Computed values

Formula	Symmetry	Case	Method	Remark	Result	experimental value
Na2NiO2	Immm	-	r²SCAN	-	hole effective mass (harmonic mean over directions) 3.470 mₑ	-
RuIrO4	Pmn21	+1.2% biaxial strain in the (001) plane	SCAN	doubtful: the average over energy may be far from the value at the Fermi level itself, and can even change the other way	density of states within about 0.4 eV of the Fermi energy 0.458 states/eV per atom	-
NiAs-type BaO	-	external pressure of 4 GPa	DD-PBE0	-	calculated lowest direct bandgap 4.249 eV	BaO (NaCl type, Fm-3m) at ambient pressure: smallest direct gap 3.98 eV (single crystal, 2 K, direct gap at X point)
SO2	Aea2, orthorhombic	+2% axial strain in the [010] direction	HSE06+D3	-	first-shell S bond distance (max.) 1.423 Å; ⟨ε⊥⟩ -0.483 %	-
Cu2HfTe3	C2/m, monoclinic	uniaxially strained by -3.6% along [100], zero transverse strain	HSE	-	calculated lowest direct bandgap 0.918 eV; E(ε) − E(0) 10.50 meV atom⁻¹; uniaxial normal stress (compression negative) -3.568 GPa	-
RbPrO2	R-3m, rhombohedral	-	GGA-PBEsol	-	atomic volume 18 Å3/atom	-
Ca2SnI6	R-3m, rhombohedral	-	r²SCAN	doubtful	hole effective mass (harmonic mean over directions) 1.864 mₑ	-
Mo3Rh	Pm-3n, cubic	-	PET-OMAD-S (machine-learned potential)	-	K0 262 GPa	-
Co2PtNi3	R-3m, rhombohedral	-	r²SCAN	-	density of states within about 0.4 eV of the Fermi energy 1.004 states/eV per atom; spin polarisation of the electronic states near the Fermi level -71.25 %; largest atomic spin magnetic moment 2.033 μB	-
PdAl2Br4Cl2	I4/mmm	-	PBEsol+DMFT	-	maximum long-time d-shell magnetic moment in the paramagnetic phase 0.086 μB; maximum instantaneous local moment of a d shell 0.986 μB; quasiparticle mass enhancement 1.034	-
CCl4	C2/c, monoclinic	-	r2SCAN+D3(BJ)	-	atomic volume 25 Å3/atom	-
FePt6Zn	P4/mmm, tetragonal	-	rSCAN	-	total magnetic moment per atom 0.6 μ_B/atom	-
W3TaSi8	Cmmm, orthorhombic	-	LDA	doubtful: it includes the strain energy of another functional's geometry	enthalpy of formation -0.4 eV per atom	-
Sc2SSe2	R3m, rhombohedral	-	LDA	-	enthalpy of formation -1.9 eV per atom	-
kawazulite (Bi2Te2Se)	-	+1.5% axial strain in the [1-100] direction	MACE-MPA-0+D3(BJ) (machine-learned potential)	-	E(ε) − E(0) 0.946 meV atom⁻¹; uniaxial normal stress (compression negative) 0.632 GPa	-
YTi2Ir2	I4/mmm, tetragonal	-	GAM	doubtful: it includes the strain energy of another functional's geometry	enthalpy of formation -0.3 eV per atom	-